First-principles data

## orthorhombic distrontium silicide, (100) surface, top layer Sr, then Sr and 2 Si, from the bulk band edges
HSE06 results
ionization potential (IP): 2.34 eV

## GaScSr2O5 (#46), (110) surface, top layer half a layer of Sc, then SrO, from the bulk band edges
HSE06 results
ionization potential (IP): 4.37 eV

## CaBa2SeO6 (#225), (110) surface, top layer 2 O, then Ba2CaSeO2, from the bulk band edges
HSE06 results
ionization potential (IP): 6.69 eV

## NaGe3P3 (Pmc21), (110) surface, ending in P over Na, from the bulk band edges
HSE06 results
ionization potential (IP): 5.04 eV

## terbium thiophosphate (#142), (112) surface, top layer S, then half a layer of S and S, from the bulk band edges
HSE06 results
remark: 4f levels left out
ionization potential (IP): 7.19 eV

## RbSmC2O6 (#15), (11-1) surface, top layer SmCO3, then O, from the bulk band edges
HSE06 results
remark: 4f levels left out
ionization potential (IP): 6.90 eV

## rutile-type nickel fluoride, (110) surface, top layer F, then Ni2F2, from the bulk band edges
HSE06 results
ionization potential (IP): 9.49 eV

## MgCa3Te4 (#65), (010) surface, top layer CaMgTe2, then Ca2Te2, from the bulk band edges
HSE06 results
ionization potential (IP): 5.21 eV

## inverse spinel zinc orthostannate (#74), (001) surface, top layer Zn, then 2 O, from the bulk band edges
r2SCAN results
ionization potential (IP): 5.86 eV
expt.: Zn2SnO4 (Fd-3m): ionisation energy = 7.94 eV

## C14H20CuN4O12Zn (#2), (10-2) surface, top layer half a layer of H4O2, then HO, from the bulk band edges
HSE06 results
ionization potential (IP): 6.06 eV

## W3Se2S4 (#156), (0001) surface, top layer S, then W, S and Se, from the bulk band edges
r²SCAN+rVV10 results
ionization potential (IP): 5.32 eV

## Ga2Cu2TeS3 (#5), (20-1) surface, top layer Cu, then S, from the bulk band edges
HSE06 results
ionization potential (IP): 5.71 eV